Simulation summary

vacancy of S beside a vacancy of S across the layer in free-standing monolayer 2H-MoS2 by r²SCAN+rVV10 => most stable charge with Fermi level in mid gap 0.00 e
H adsorbed on free-standing single-layer GaSe by HSE06 => most stable charge with Fermi level in mid gap 1 e, highest stable charge 1 e, lowest stable charge -1 e
intralayer W_i in freestanding 1L-WSe2 (2H, biaxial strain ε = +4%) by r²SCAN+rVV10 => most stable charge with Fermi level in mid gap 0.00 e
Ge_S point defect in suspended monolayer 1T-HfS2 by dielectric-dependent range-separated hybrid r²SCAN (remark: a further charge may be stable) => most stable charge with Fermi level in mid gap 2 e, highest stable charge 2 e, lowest stable charge -2 e
Cl on an outer site of N in free-standing monolayer MoSi2N4 by dielectric-dependent range-separated hybrid r²SCAN => most stable charge with Fermi level in mid gap 0.00 e, highest stable charge 2 e, lowest stable charge -1 e
C_S point defect in suspended monolayer 1T-PtS2 by HSE06 => most stable charge with Fermi level in mid gap 0.00 e, highest stable charge 0.00 e, lowest stable charge -1 e
vacancy of B beside an adatom of H in free-standing monolayer h-BN by rev-vdW-DF2 => most stable charge with Fermi level in mid gap -1 e
free-standing puckered SnSe ML with N at one Se site by dielectric-dependent range-separated hybrid r²SCAN (remark: a charge is only barely stable) => most stable charge with Fermi level in mid gap -1 e, highest stable charge 1 e, lowest stable charge -2 e
Mo_W point defect in suspended monolayer 2H-WS2 by r²SCAN+rVV10 => most stable charge with Fermi level in mid gap 0.00 e
H_i (intralayer) in free-standing monolayer 1T-ZrS2 by rev-vdW-DF2 => most stable charge with Fermi level in mid gap 1 e
C_S point defect in suspended monolayer 1T-SnS2 by rev-vdW-DF2 (remark: a further charge may be stable) => most stable charge with Fermi level in mid gap 1 e
Sn_S in a penta-PdS2 single layer without substrate by r²SCAN+rVV10 => most stable charge with Fermi level in mid gap 0.00 e